First-principles data

* Ba3S2Se (P-3m1): LDA hole mass (harmonic mean over directions) 0.489 m_e